Calculated properties

According to HSE06-D3(BJ)//r2SCAN+rVV10, the reaction O-H* + HfCl4 → O-HfCl3* + HCl on OH-terminated monoclinic HfO2(-111) (2.3 terminal and 2.3 bridging OH nm⁻²) (in-plane cell area 1.31 nm²) (remark: not checked against measurements) has a reaction energy (from the separated reactants to the adsorbed products) of -2.67 eV, a reaction energy (from the separated reactants to the separated products) of -1.95 eV and a desorption energy of the gaseous product of 0.72 eV.

At the r2SCAN+rVV10 level, an O atom (in C4H12NO3Si; bonded to 2 O) of the adsorbed product of the step O-SiMe2(NMe2)* + O3 → O-SiMe(NMe2)(CH2-OOOH)* (earlier: SiMe2(NMe2)2 binds at O-H and loses NMe2 as HNMe2) on α-cristobalite SiO2(101) with 4.9 single silanols per nm² (coverage 0.61 per nm²) (remark: the product may have lower forms) shows a shortest bond length O-O of 1.40 Å, a longest bond length O-O of 1.48 Å and a height above the adsorbate-free surface's top heavy atom of 1.9 Å.

At the LAK with a full core hole on r2SCAN geometries level, an O atom (neighbours Ga at 1.87 Å (which has 5 O), Ga at 1.90 Å (4 O), Zn at 1.98 Å (4 O); 3.96 Å from the defect) at an O vacancy (charge +2; the missing O was bonded to 1 In, 1 Ga and 1 Zn; nearest metals In at 2.2 Å, Ga at 2.5 Å, Zn at 2.7 Å, Zn at 3.0 Å and Ga at 3.8 Å) in amorphous In-Ga-Zn oxide (In:Ga:Zn = 1:3:2) (remark: such values missed their lab check; a learned potential made the glass; includes a lasting rearrangement of the glass) shows a shift of the onset of the O K-edge absorption (relative to the same atom without the defect) of 0.35 eV and a shift of the centroid of the O K-edge absorption (relative to the same atom without the defect) of -0.03 eV.

At the r2SCAN on r2SCAN+rVV10 geometries level, a surface Ru atom (bonded to 9 Ru, and to C and Co of the adsorbate; 0.1 Å above the adsorbate-free surface's top heavy atom; one of 2 alike) beside intact adsorbed CoCp(CO)2 on uncovered (0001) face of ruthenium (surface coverage 0.99 nm⁻²) (remark: at best metastable, as a reacted form is lower) shows a Bader charge of Ru (ground state) of 0.05 e and a Bader charge of Ru (with the core hole, counting its charge) of -0.25 e.

According to r²SCAN, a Zn atom (bonded to 5 O; 2.92 Å from the defect) at an O vacancy holding one H (charge -1; as H on metal; the missing O was bonded to 2 In, 1 Ga and 1 Zn; nearest metals In at 1.3 Å, In at 2.1 Å, Ga at 2.3 Å, Zn at 2.7 Å and Ga at 3.4 Å) in InGaZnO4 (amorphous, quench rate = 3 K/ps) (remark: such values missed their lab check; a learned potential made the glass; metals trap two of the electrons, and in HSE06 such forms are almost never as stable as charge +1) has a quadrupole coupling C_Q of ⁶⁷Zn of -26.2 MHz and a field-gradient asymmetry η of 0.57.

At the ωB97X-D3(BJ) level, the TS of the ligand exchange RuCl2(CO)3(g) + BH3(g) → RuHCl(CO)3(g) + BH2Cl(g) (reaction step 2 of 2 on the singlet potential energy surface) shows a Ru-Cl distance (bond that the reaction breaks) of 2.51 Å, a Ru-Cl Mayer bond order (bond that the reaction breaks) of 0.38, a B-H distance (bond that the reaction breaks) of 2.44 Å, a B-H Mayer bond order (bond that the reaction breaks) of 0.05, a Ru-H distance (bond that the reaction forms) of 1.61 Å and a Ru-H Mayer bond order (bond that the reaction forms) of 0.84.

At the LAK + Boltzmann transport with a constant mean free path level, TiIrSi (space group Pnma) (crystal structure from r2SCAN, cell edges b, a, c in order of increasing length) (remark: the same calculation in r2SCAN missed its lab check; a component's sign depends on the scattering that is assumed) shows an ordinary weak-field Hall coefficient at 295 K (negative if electron-like) (field along a) of -1.58 ×10⁻¹⁰ m³/C, an ordinary weak-field Hall coefficient at 295 K (negative if electron-like) (field along b) of 0.447 ×10⁻¹⁰ m³/C, an ordinary weak-field Hall coefficient at 295 K (negative if electron-like) (field along c) of -0.453 ×10⁻¹⁰ m³/C and an ordinary weak-field Hall coefficient at 295 K (negative if electron-like) (averaged over directions) of -0.528 ×10⁻¹⁰ m³/C.

At the RPBE//r2SCAN+rVV10 level, the reaction SiH3CH3(g) → SiH2CH3* + H* (dissociative adsorption) at the two atoms of one dimer (bare Si and bare Si) on otherwise Br-covered Si(001)-2×1 (2.36 nm² cell) (remark: not checked against measurements) shows an adsorption energy before reaction (negative if bound) of -0.01 eV and a reaction energy (from the separated reactants to the product) of -1.51 eV.

At the r2SCAN+rVV10//rev-vdW-DF2 level, the reaction tmm* + O* → CH2C(CH)CH2* + OH* on Mo(111) (tmm: trimethylenemethane) (remark: the same calculation in rev-vdW-DF2 missed its lab check) shows an activation barrier from the separately adsorbed reactants of 1.18 eV.